Calculated properties

With MACE-MPA-0 (machine-learned potential), we obtain for Ta2Ni2Al [P4/mbm] a mean atomic volume of 15 Å^3/atom.